r²SCAN on HSE06 geometries run on monoclinic ZrO2 (P2_1/c), Zr self-interstitial, charge -1, spin 1/2, about C1 symmetry, nucleus: Zr with 7 O at 2.04 to 2.29 Å, 3.37 Å from the atom with the most spin finished: spin-up minus spin-down electron count in the atom's Voronoi cell = 0.013 electrons
r²SCAN+rVV10 run on Ag ad-cluster of 5 atoms on Pt(111), energetically preferred flat adsorption geometry (remark: the program warned about an electronic state) finished: minimum Ag–Ag distance within the cluster = 2.82 angstrom, minimum distance to surface Pt atoms = 2.72 angstrom, total Bader charge of the cluster = 0.91 e, Σm_Hirshfeld over the cluster atoms (spin only) = 0.0 Bohr magnetons, cluster–support adhesion energy, E_adh (gas-phase cluster fixed in the adsorbed geometry as reference, positive for binding) = 9.33 eV
vdW-DF2 run on NiCp2 adsorbed on bare W(110), coverage 0.88 per nm², intact (remark: partly dissociated, with a bond stretched by over 18%) finished: length of the shortest adsorbate-to-surface Ni-W bond = 2.50 angstrom
TASK run on regular C-C bond with added 2 H near the interface of SiO2 on the polar faces of 4H-SiC (model 4), 1.1 Å into the 4H-SiC from its (0001) silicon-face interface with SiO2 (interface 1) (remark: one site in one model; one charge is only metastable; the defect moves or rebonds away from this site; the same calculation in HSE06 missed its lab check) finished: Et − Ev (+2/0), 4H-SiC = -0.16 eV, Et − Ev (+1/0), 4H-SiC = -0.85 eV, Et − Ev (0/-1), 4H-SiC = 4.08 eV, Et − Ev (0/-2), 4H-SiC = 3.16 eV
r²SCAN+rVV10 run on t-phase HfO2 (space group P42/nmc) with 12.5 cation% Ga and 12.5 cation% Nb, zero pressure, one Hf24Ga4Nb4O64 SQS (remark: this method missed its lab check; the tetragonal cell is distorted, and is tetragonal only on average; the cell is held, and may deform if free; linear only in small fields) finished: orientationally averaged static dielectric constant, clamped cell = 44.1, lowest principal clamped static permittivity ε^S = 18.3, intermediate principal static dielectric constant (strain-clamped) = 55.4, maximum principal static dielectric constant, strain-clamped = 58.7
optB88-vdW//r²SCAN+rVV10 run on AlN(0001) with 75% of the surface Al atoms bearing NH2 and 25% bearing NH3, reaction NH2* + BuSH → SBu* + NH3 (BuSH = butanethiol), 1.00 nm² supercell (remark: not checked against measurements; the polar slab has an unscreened field) finished: E(adsorbed products) − E(separated reactants) = -0.14 eV, ΔE_rxn (separated reactants → separated products) = 0.18 eV, reaction energy for desorption of the gaseous product = 0.32 eV
HSE06 ΔSCF on r²SCAN+rVV10 geometries run on p(2×2) asymmetric-dimer reconstruction of clean Ge(100), surface Ge atom (bonded to 3 Ge, and to Cl of the adsorbate; 0.5 Å below the adsorbate-free surface's top heavy atom) beside reacted SiH2Cl2 (split into ClH2Si (on Ge) and Cl (on Ge)), areal coverage of 0.78 per square nanometer (remark: its lab check passed, but had no case like this; a 3p hole stands in for the 3d one; other products may be lower) finished: Ge 3d5/2 core ionization energy (relative to the vacuum level of the surface with no adsorbate, calibrated using one experimental peak) = 34.35 eV, Ge 3d5/2 BE shift from the substrate signal = 0.52 eV
PBE0-D3(BJ)//ωB97X-D3(BJ) run on ligand redistribution AlH(CH3)2(g) + Si2H6(g) → AlH2(CH3)(g) + CH3SiH2SiH3(g) (remark: not checked against measurements) finished: ΔrH(298 K) = 4.5 kJ mol⁻¹
LAK on r²SCAN geometries run on amorphous InGaZnO4 (a-InGaZnO4), In atom (bonded to 5 O; to 6 O without the defect; 2.32 Å from the defect) at an O vacancy (charge +2; the missing O was bonded to 2 In and 2 Ga; nearest metals Ga at 2.2 Å, In at 2.3 Å, Ga at 2.3 Å, In at 2.7 Å and Zn at 3.0 Å) (remark: such values missed their lab check, which had only other elements; a learned potential made the glass; includes a lasting rearrangement of the glass) finished: ¹¹⁵In quadrupolar coupling constant C_Q = -405 MHz
transition-state theory on rev-vdW-DF2//r²SCAN+rVV10 run on H-terminated Si(100)-(2×1), one H per surface dimer atom, reaction Si-H* + Ru(C6H6)(chd) → Si-Ru(chd)(C6H6·H)* (Ru(C6H6)(chd) = (benzene)(1,3-cyclohexadiene)ruthenium), 10 Pa gas pressure, 1.18 nm² cell (remark: this method missed its lab check on sticking probabilities; a higher saddle may lie on the way; a lower path may exist; an unconfirmed saddle; the product can fall back, so it assumes a further step that takes 1 s) finished: log10 of the net rate per site in s⁻¹ at 150 °C, ignoring competing reactions = -10.2, log10 of the net rate per site in s⁻¹ at 250 °C, ignoring competing reactions = -11.2, log10 of the net rate per site in s⁻¹ at 350 °C, ignoring competing reactions = -11.8, log10 of the net rate per site in s⁻¹ at 450 °C, ignoring competing reactions = -12.2
HSE06 run on a Si vacancy near the interface of pseudomorphic Si0.5Ge0.5 on Si(001), 3.4 Å into the Si from interface 1, at a site bonded to 4 Si (remark: one site in one model; shallow levels aren't counted; the defect moves or rebonds away from this site) finished: equilibrium charge state with EF = E_VBM of Si0.5Ge0.5 = 0.00 e, most stable defect charge when the Fermi energy is at the bottom of the Si0.5Ge0.5 conduction band = -2 e
HSE06 on r²SCAN+rVV10 geometries run on Y,Nb-codoped polar orthorhombic HfO2 (Pca2₁) with 6.25% Y and 6.25% Nb on the cation sites, fully relaxed at zero stress, one Hf28Y2Nb2O64 special quasirandom structure, uniform switching path that exchanges the polar and spacer layers (remark: not checked against measurements; may be too low, as this method's own top may lie elsewhere; another path to the same state is lower) finished: barrier height for polarization switching = 35.7 meV per formula unit
one-shot HSE06 on r²SCAN+rVV10 orbitals and geometries run on freestanding (101)-oriented rutile GeO2 (P42/mnm) film 6 cation layers thick, under +2% biaxial strain, clean surfaces (remark: this method missed its lab check; the k-mesh can miss a band edge) finished: IP (bulk VBM, average of both sides) = 9.53 eV
r²SCAN+rVV10//rev-vdW-DF2 run on reaction CH2C(O)CCHCHC* + O* → CHC(O)CCHCHC* + OH* on the Rh(211) surface (remark: not checked against measurements; the slab's lower magnetic state isn't used) finished: surface reaction energy ΔE, each adsorbate in its own cell = -0.25 eV
DD-r²SCAN run on beta-Si3N4, As incorporated on the Si sublattice, N↑ − N↓ equivalent to 0 μB at q = +1 and 1 μB at q = 0 (remark: one charge is never the lowest (negative U); such barriers missed their lab check, and real ones can be far lower) finished: activation barrier for capture of an electron at charge +1, Marcus model = 0.18 eV, hole capture barrier Eb (classical, CCD, initial charge state q = 0) = 1.38 eV, activation barrier for capture of a hole at charge 0, Marcus model = 1.03 eV
r²SCAN+rVV10 run on one Cu atom on a suspended 1H-MoS2 monolayer having a single upper-face S vacancy, with 2% biaxial tensile strain, adsorbed from below (remark: this method missed its lab check) finished: height relative to the layer mid-plane (negative below) = -2.64 angstrom
r²SCAN-D4//ωB97X-D3(BJ) run on gas-phase dissociative ionization e⁻ + AlBr3(OMe2) → AlBr3⁺ + Me2O + 2 e⁻ (remark: not checked against measurements) finished: thermochemical onset at 0 K = 11.54 eV
PBE0-D3(BJ)//ωB97X-D3(BJ) run on the gas-phase dissociative electron attachment e⁻ + SeH(NCO) → Se(NCO)⁻ + H (remark: not checked against measurements) finished: thermochemical onset at 0 K = 0.39 eV
r²SCAN+rVV10 run on adsorbed copper cluster of 4 atoms on single-layer WSe2, most favorable stacked or standing-up configuration finished: minimum Cu–Cu distance within the cluster = 2.24 angstrom, minimum distance to surface Se atoms = 2.27 angstrom, total Bader charge of the cluster = 0.26 e, Σm_Hirshfeld over the cluster atoms (spin only) = 0.0 Bohr magnetons, cluster–support adhesion energy, E_adh (gas-phase cluster fixed in the adsorbed geometry as reference, positive for binding) = 2.29 eV
LC-ωPBE-D3(BJ)/SMD//B3LYP-D4 run on reaction of the F⁻ anion with GeH3–SiH3 (model compound for SiGe) that cleaves the Ge–Si linkage in water, direct mechanism with no adduct intermediate, 3 additional explicit waters, etchant concentration 1 mol/L (remark: this method missed its lab check; no saddle was found, so a constrained structure stands in for it; in ωB97M-V/SMD it lies below a neighboring minimum, so is no barrier from that side) finished: ΔG‡ of the first step (concerted Ge–F formation and Ge–Si cleavage) measured from the separated reactants at 25 °C = 171.8 kJ mol⁻¹, ΔG‡(TS2) with respect to the separated reactants for Ge–O bond formation at 25 °C = 176.8 kJ mol⁻¹
r²SCAN+rVV10 run on Co2 cluster adsorbed on clean InP(110), energetically lowest form found, including reactive binding to the surface (remark: an atom lies within the surface; it reacts with the surface, and a lower structure may well be missing) finished: minimum Co–Co distance within the cluster = 2.50 angstrom, minimum distance to surface P atoms = 2.13 angstrom, total Bader charge of the cluster = 0.34 e, Σm_Hirshfeld over the cluster atoms (spin only) = 1.9 Bohr magnetons, cluster–support adhesion energy, E_adh (gas-phase cluster fixed in the adsorbed geometry as reference, positive for binding) = 5.71 eV
RPBE on rescaled r²SCAN geometries run on Cu (Fm-3m), S at a vacancy trap site, S neighboring 12 Cu, incl. vacancy formation, μ_S from H2S with H2 as product (remark: not checked against measurements) finished: solution energy E_sol excluding zero-point energy = 1.13 eV, solution energy including r2SCAN zero-point energy = 1.02 eV
B2GP-PLYP-D3(BJ)//ωB97X-D3(BJ) run on the gas-phase dissociative electron attachment e⁻ + GaMe2(nPr) → GaMe(nPr) + CH3⁻ (remark: not checked against measurements) finished: thermochemical onset at 0 K = 3.23 eV
PBEsol run on monoclinic (P21/c) ZrO2 with La on 12.5% of the cation sites and compensating vacancies on 3.12% of the O sites, with the dopants filling adjacent cation planes in turn, normal to the polar phase's a axis, Zr28La4O62 supercell, zero stress (remark: not checked against measurements) finished: calculated band gap (counting any defect levels) = 3.38 eV